First-principles data

r2SCAN predicts that LiSmW2O8 (P-1) has a DOS effective mass m_d* of the conduction band of 7.1 m0, an effective density of states at the conduction band edge at 300 K of 4.7e+20 cm⁻³, an E_CB2 − E_CB1 of 0.26 eV, a hole effective mass of 4.9 m0, a m*_DOS,h of 6.1 m0 and an effective DOS N_v (T = 300 K) of 3.8e+20 cm⁻³. r2SCAN gives monoclinic NbCoNaSe3 (P21/m) a DOS effective mass m_d* of the conduction band of 2.1 m0, an effective density of states at the conduction band edge at 300 K of 7.4e+19 cm⁻³, an energy difference from the first conduction band to the next with the same spin of 0.07 eV, a hole effective mass of 2.4 m0, a m*_DOS,h of 4.8 m0 and an effective DOS N_v (T = 300 K) of 2.6e+20 cm⁻³. r2SCAN+rVV10 gives triclinic C8H12FNO4S (P-1) a DOS effective mass m_d* of the conduction band of 9.5 m0, an effective density of states at the conduction band edge at 300 K of 7.3e+20 cm⁻³, an E_CB2 − E_CB1 of 0.12 eV, a hole effective mass of 7.5 m0, a m*_DOS,h of 7.5 m0 and an effective DOS N_v (T = 300 K) of 5.2e+20 cm⁻³. r2SCAN+U gives rhombohedral Zr4AmCe3O14 (R-3m) a DOS effective mass m_d* of the conduction band of 6.0 m0, an effective density of states at the conduction band edge at 300 K of 3.7e+20 cm⁻³, an energy difference from the first conduction band to the next with the same spin of 1.34 eV, an energy separation to the opposite-spin conduction band minimum of 1.46 eV, a m*_DOS,h of 20 m0 and an effective DOS N_v (T = 300 K) of 2.3e+21 cm⁻³. r2SCAN+rVV10 predicts that orthorhombic CrO3 (Pnma) has a DOS effective mass m_d* of the conduction band of 1.6 m0, an effective density of states at the conduction band edge at 300 K of 5e+19 cm⁻³, an E_CB2 − E_CB1 of 0.07 eV, a hole effective mass of 3.2 m0, a m*_DOS,h of 10 m0 and an effective DOS N_v (T = 300 K) of 8.2e+20 cm⁻³. r2SCAN+rVV10 predicts that monoclinic Pu2AcRb3Te6 (C2/m) has a DOS effective mass m_d* of the conduction band of 9.3 m0, an effective density of states at the conduction band edge at 300 K of 7.1e+20 cm⁻³, an energy difference from the first conduction band to the next with the same spin of 0.00 eV, an energy separation to the opposite-spin conduction band minimum of 1.10 eV, a hole effective mass of 0.52 m0 and a m*_DOS,h of 0.45 m0. r2SCAN+rVV10 predicts that C3H9Li2NO7S (P-1) has a DOS effective mass m_d* of the conduction band of 8.9 m0, an effective density of states at the conduction band edge at 300 K of 6.6e+20 cm⁻³, an E_CB2 − E_CB1 of 0.10 eV, a hole effective mass of 48 m0, a m*_DOS,h of 18 m0 and an effective DOS N_v (T = 300 K) of 1.9e+21 cm⁻³. r2SCAN+rVV10 predicts that monoclinic USr2Tl3Te6 (C2/m) has a DOS effective mass m_d* of the conduction band of 6.7 m0, an effective density of states at the conduction band edge at 300 K of 4.3e+20 cm⁻³, an energy difference from the first conduction band to the next with the same spin of 0.03 eV, a hole effective mass of 1.8 m0, a m*_DOS,h of 1.8 m0 and an effective DOS N_v (T = 300 K) of 5.9e+19 cm⁻³. r2SCAN+U predicts that triclinic Co2Fe3VP6O24 (P1) has a DOS effective mass m_d* of the conduction band of 22 m0, an effective density of states at the conduction band edge at 300 K of 2.6e+21 cm⁻³, an energy difference from the first conduction band to the next with the same spin of 0.13 eV, an energy separation to the opposite-spin conduction band minimum of 0.00 eV, a hole effective mass of 10 m0 and a m*_DOS,h of 5.2 m0. r2SCAN+rVV10 predicts that monoclinic C17H14N4S (P21) has a DOS effective mass m_d* of the conduction band of 4.7 m0, an effective density of states at the conduction band edge at 300 K of 2.6e+20 cm⁻³, an E_CB2 − E_CB1 of 0.05 eV, a hole effective mass of 2.1 m0, a m*_DOS,h of 2.4 m0 and an effective DOS N_v (T = 300 K) of 9.6e+19 cm⁻³. r2SCAN+U gives tetragonal WCe4O10 (I4/m) a DOS effective mass m_d* of the conduction band of 23 m0, an effective density of states at the conduction band edge at 300 K of 2.9e+21 cm⁻³, an energy difference from the first conduction band to the next with the same spin of 0.00 eV, an energy separation to the opposite-spin conduction band minimum of 0.03 eV, a hole effective mass of 6.7 m0 and a m*_DOS,h of 6.6 m0. r2SCAN predicts that monoclinic Cr2CaO7 (P21) has a DOS effective mass m_d* of the conduction band of 20 m0, an effective density of states at the conduction band edge at 300 K of 2.2e+21 cm⁻³, an E_CB2 − E_CB1 of 0.00 eV, a hole effective mass of 20 m0, a m*_DOS,h of 14 m0 and an effective DOS N_v (T = 300 K) of 1.3e+21 cm⁻³.